Q: What does HLE16 give for monoclinic Cu2GeSn3O6 [Cm]?
A: The hole mass (harmonic mean over directions) is 1.791 m_e.

Q: What does r2SCAN meta-GGA give for SrCaY4O8 [F-43m] (-0.8% biaxial strain in the (001) plane)?
A: The energy relative to the unstrained cell is 0.968 meV/atom and the mean in-plane stress, positive in tension is -1.079 GPa.

Task: estimate the GGA-PBEsol result for orthorhombic PdPtNi4Mn2 [Pmmm] ((001) biaxial strain, ε = +2.25%).
Answer: density of states within about 0.2 eV of the Fermi level 0.997 states/eV per atom, spin polarisation near the Fermi level 7.43 %, largest spin moment on one atom 3.382 μB, energy relative to the unstrained cell 8.894 meV/atom and mean in-plane stress, positive in tension 5.211 GPa

Task: estimate the r2SCAN+rVV10 result for monoclinic ZrIn2Se3 [P21/m] ((010) biaxial strain, ε = +1.2%) (remark: doubtful: the gap is so narrow that the bands may be crossed or inverted).
Answer: theoretical smallest direct gap 0.134 eV

Task: estimate the MACE-MPA-0+D3(BJ) (machine-learned potential) result for tetragonal carbon diselenide [P42/mnm] ([110]–[001] shear strain: +0.75%).
Answer: energy relative to the unstrained cell 0.015 meV/atom and shear stress 0.021 GPa

Task: estimate the GGA-PBEsol result for tetragonal Gd3S2F4 [I4/mmm] (under uniaxial strain of +3% in the [001] direction).
Answer: theoretical band gap 0.00 eV

Q: What does PBEsol+DMFT give for Mo2Al3 [I4/mmm] (+1.2% biaxial strain in the (001) plane)?
A: The largest lasting moment of a d shell in the paramagnet is 0.060 μB, the largest instantaneous moment of a d shell is 1.740 μB and the mass enhancement of the quasiparticles is 1.098.

Q: What does PET-OMat-S (machine-learned potential) give for orthorhombic ZrHf5C2P2 [Amm2] ((100) biaxial strain, ε = +1.5%)?
A: The volume is 16.4 Å³ per atom.

Task: estimate the r2SCAN meta-GGA result for Cu5Ir [P4/mmm].
Answer: theoretical band gap 0.00 eV

Task: estimate the r2SCAN meta-GGA result for trigonal WInLaO6 [P312].
Answer: formation energy -2.64 eV per atom

Q: What does SevenNet-0 (machine-learned potential) give for trigonal Ga2Ag7 [P-3m1] (+2% strain along the [0001] axis, no transverse cell relaxation)?
A: The energy relative to the unstrained cell is 2.168 meV/atom and the uniaxial stress, positive in tension is 1.855 GPa.

Q: What does GGA-PBEsol give for rhombohedral Ni5Mn3 [R-3m] (under an applied pressure of 2.5 GPa) (remark: doubtful)?
A: The magnetic moment is 0.05 μB per atom.

Task: estimate the r2SCAN meta-GGA result for tetragonal GaPd6W [P4/mmm] ((100) biaxial strain, ε = +1%).
Answer: lattice constant c 7.920 Å, density 12.39 g/cm³, mean distance to the nearest neighbour 2.730 Å, shortest distance from Pd to its first shell of neighbours 2.721 Å, longest distance from Pd to its first shell of neighbours 2.827 Å and strain normal to the (100) plane -1.134 %

Q: What does r2SCAN meta-GGA give for trigonal MoCr2Se4Te2 [P3m1] (under an applied pressure of 4.5 GPa) (remark: not the ground state; doubtful)?
A: The theoretical band gap is 0.00 eV.

Task: estimate the DD-RSH-CAM result for triclinic C7H3ClN2O2 [P-1] (under uniaxial strain of -1.6% in the [010] direction).
Answer: theoretical band gap 5.79 eV

Task: estimate the HSE06 hybrid DFT result for tetragonal HgPbCs2Cl6 [P4/mmm] (P4/mmm chemical order, 33% hetero-pairs).
Answer: energy relative to the Fm-3m order 6.521 meV/atom